Simulation summary

r²SCAN run on Al2In2N2PAs (Pmm2, no. 25), -1% biaxial strain in the (100) plane finished: longest Al bond length in the first coordination shell = 1.962 Å, out-of-plane strain normal to (100) = 0.883 %
AM05 run on Sc2InAlN4 (R3m, no. 160) (remark: doubtful: it includes the strain energy of another functional's geometry) finished: formation energy from the elements = -1.2 eV per atom
DD-RSH-CAM run on calcium indium sulfide (Cccm, no. 66), on the lattice of CaGa2S4 finished: calculated Eg^dir = 3.495 eV [observed: unstrained CaIn2S4 (Fd-3m): band gap 1.98 eV]
revTPSS run on CaMgSeS (Amm2, no. 38) (remark: doubtful: the cell and its end members may not have kept one structure) finished: enthalpy of mixing ΔH_mix from the Cmcm end members CaMgS2 and CaMgSe2 = 16.96 meV atom⁻¹